Relaxed structures from a DFT study of the etch step *Al + *OH + HF(g) + NH3(g) → *Al-F + H2O(g) + NH3(g) (HF turning OH into H2O, with NH3 as the proton's relay) on amorphous Al2O3 with 7.2 OH per nm²

They can include metastable forms and reference structures, such as a clean host or a free molecule. Learned potentials proposed many of the starting structures, and made any amorphous part.

A slab (Al36FH13O60), relaxed in r2SCAN+rVV10 with the first 52 atoms held:
110
Lattice="10.3634 0 0 -0.0736 10.699 0 0 0 27.5" pbc="T T F"
H 0.559 4.656 6
H 9.607 0.713 6.199
H 5.632 10.403 6.731
O 0.467 5.129 6.829
O 9.748 10.666 6.761
H 9.216 6.821 7.071
O 5.081 10.394 7.52
H 5.85 3.325 7.611
H 1.074 0.032 7.696
O 8.667 6.339 7.703
O 9.895 2.857 7.856
O 7.309 9.059 7.923
O 7.394 1.112 8.008
O 5.21 2.731 8.013
O 2.407 3.369 8.13
Al 9.449 4.684 8.081
Al 1.776 5.05 8.104
O 2.843 6.349 8.106
Al 8.641 10.293 8.097
O 1.708 0.529 8.281
Al 1.059 2.227 8.485
Al 5.694 1.061 8.626
O 7.882 4.029 8.639
O 9.609 8.793 8.656
Al 8.473 2.212 8.85
Al 5.698 9.097 8.78
Al 8.071 7.672 8.858
O 3.776 9.044 9.201
Al 3.864 3.176 9.336
O 0.419 4.942 9.326
O 9.387 0.712 9.424
Al 3.141 7.388 9.432
O 4.031 1.361 9.509
O 6.329 7.542 9.528
Al 2.936 10.63 9.5
O 5.972 10.427 9.972
Al 6.879 4.149 10.114
O 0.801 2.328 10.245
O 5.134 4.168 10.174
Al 10.305 8.272 10.16
O 1.593 7.613 10.329
O 9.011 7.104 10.36
O 7.605 2.534 10.503
O 2.728 4.054 10.619
Al 0.226 0.58 10.739
O 4.096 6.629 10.674
Al 0.954 4.024 10.781
O 1.936 10.629 10.955
O 7.274 5.504 11.122
Al 5.875 6.843 11.183
O 9.971 9.604 11.252
Al 4.009 4.947 11.604
Al 5.885 10.12 11.641
Al 8.891 5.931 11.7
O 10.055 4.546 11.951
Al 8.014 1.818 12.089
Al 1.99 7.266 12.082
O 9.743 1.326 12.212
O 6.375 8.451 12.193
O 4.388 10.532 12.505
O 6.883 0.555 12.577
O 2.479 5.651 12.572
O 5.236 5.972 12.621
O 0.272 7.425 12.667
Al 2.551 10.399 12.684
O 4.516 3.567 12.769
Al 10.095 9.125 12.897
O 2.732 8.539 13.058
O 7.631 3.122 13.18
O 2.313 1.423 13.33
O 8.615 5.926 13.509
O 0.879 10.224 13.535
Al 0.397 1.205 13.715
Al 3.495 2.59 13.833
Al 6.013 3.335 13.785
Al 9.677 4.36 13.809
Al 7.069 8.507 13.874
Al 5.361 0.236 14.038
O 8.82 8.615 13.961
O 0.308 2.915 14.336
Al 2.271 5.362 14.32
Al 5.133 6.145 14.326
O 5.071 1.909 14.499
O 0.549 5.509 14.532
Al 9.961 7.037 14.458
H 1.251 3.252 14.654
O 2.627 3.742 14.797
O 6.495 7.147 14.805
O 6.633 9.996 14.786
O 9.401 0.923 14.927
O 6.049 4.717 14.916
O 3.498 6.584 14.871
Al 2.841 8.332 14.918
O 3.918 9.95 14.92
Al 7.645 5.628 15.096
O 0.991 8.033 15.184
O 8.658 4.134 15.341
Al 8.051 10.654 15.666
Al 9.176 2.514 15.869
O 8.86 6.74 15.94
H 3.908 10.078 15.881
H 0.881 8.215 16.126
H 8.573 7.584 16.347
O 7.616 1.562 16.373
F 2.936 8.543 16.632
O 8.476 9.412 16.799
H 7.033 1.767 17.104
O 10.141 2.466 17.283
H 0.305 3.215 17.557
H 8.981 9.646 17.579

A slab (Al36FH13O60), relaxed in r2SCAN+rVV10 with the first 52 atoms held:
110
Lattice="10.3634 0 0 -0.0736 10.699 0 0 0 27.5" pbc="T T F"
H 0.559 4.656 6
H 9.607 0.713 6.199
H 5.632 10.403 6.731
O 0.467 5.129 6.829
O 9.748 10.666 6.761
H 9.216 6.821 7.071
O 5.081 10.394 7.52
H 5.85 3.325 7.611
H 1.074 0.032 7.696
O 8.667 6.339 7.703
O 9.895 2.857 7.856
O 7.309 9.059 7.923
O 7.394 1.112 8.008
O 5.21 2.731 8.013
O 2.407 3.369 8.13
Al 9.449 4.684 8.081
Al 1.776 5.05 8.104
O 2.843 6.349 8.106
Al 8.641 10.293 8.097
O 1.708 0.529 8.281
Al 1.059 2.227 8.485
Al 5.694 1.061 8.626
O 7.882 4.029 8.639
O 9.609 8.793 8.656
Al 8.473 2.212 8.85
Al 5.698 9.097 8.78
Al 8.071 7.672 8.858
O 3.776 9.044 9.201
Al 3.864 3.176 9.336
O 0.419 4.942 9.326
O 9.387 0.712 9.424
Al 3.141 7.388 9.432
O 4.031 1.361 9.509
O 6.329 7.542 9.528
Al 2.936 10.63 9.5
O 5.972 10.427 9.972
Al 6.879 4.149 10.114
O 0.801 2.328 10.245
O 5.134 4.168 10.174
Al 10.305 8.272 10.16
O 1.593 7.613 10.329
O 9.011 7.104 10.36
O 7.605 2.534 10.503
O 2.728 4.054 10.619
Al 0.226 0.58 10.739
O 4.096 6.629 10.674
Al 0.954 4.024 10.781
O 1.936 10.629 10.955
O 7.274 5.504 11.122
Al 5.875 6.843 11.183
O 9.971 9.604 11.252
Al 4.009 4.947 11.604
Al 5.887 10.123 11.643
Al 8.892 5.933 11.701
O 10.055 4.544 11.955
Al 8.016 1.816 12.088
Al 1.987 7.266 12.084
O 9.747 1.332 12.212
O 6.37 8.449 12.192
O 4.388 10.535 12.502
O 6.895 0.55 12.574
O 2.476 5.649 12.569
O 5.235 5.969 12.62
O 0.265 7.423 12.663
Al 2.551 10.393 12.687
O 4.512 3.568 12.771
Al 10.091 9.124 12.897
O 2.735 8.531 13.063
O 7.631 3.118 13.183
O 2.304 1.426 13.319
O 8.61 5.927 13.51
O 0.879 10.222 13.53
Al 0.402 1.203 13.71
Al 3.489 2.585 13.829
Al 6.01 3.333 13.782
Al 9.676 4.364 13.811
Al 7.06 8.507 13.873
Al 5.335 0.23 14.049
O 8.811 8.62 13.962
Al 2.263 5.353 14.314
Al 5.128 6.139 14.324
O 0.293 2.908 14.37
O 5.068 1.911 14.499
O 0.545 5.514 14.528
Al 9.956 7.04 14.462
H 1.254 3.252 14.681
O 2.602 3.729 14.787
O 6.486 7.145 14.805
O 6.614 9.993 14.787
O 9.406 0.905 14.924
O 6.045 4.714 14.917
O 3.491 6.562 14.878
Al 2.845 8.33 14.934
O 3.877 9.989 14.909
Al 7.64 5.629 15.095
O 0.983 8.042 15.176
O 8.653 4.138 15.343
Al 8.04 10.651 15.656
Al 9.179 2.512 15.823
O 8.851 6.742 15.938
H 3.882 10.051 15.882
H 0.851 8.328 16.089
H 8.565 7.585 16.348
O 7.623 1.571 16.354
O 3.007 8.605 16.691
O 8.469 9.412 16.792
H 6.95 1.821 16.986
F 10.128 2.509 17.189
H 3.079 7.862 17.288
H 8.934 9.648 17.596
